Calculated properties

gas-phase reaction CuI → Cu + I by a collision-limit estimate on PBE0-D3(BJ) (remark: not checked against measurements) => log10 of an upper bound on the high-pressure rate constant in s⁻¹ at 200 °C -14.9, log10 of an upper bound on the high-pressure rate constant in s⁻¹ at 300 °C -9.8, log10 of an upper bound on the high-pressure rate constant in s⁻¹ at 400 °C -6.2
F-covered W(110) at a coverage of 7.1 F atoms/nm², starting from the clean surface, reaction HF(g) → F(surface) + 1/2 H2(g), in-plane supercell area: 0.85 nm2 by rev-vdW-DF2//r²SCAN+rVV10 (remark: r2SCAN+rVV10 missed its lab check) => mean ΔE_rxn from zero up to this coverage -1.25 eV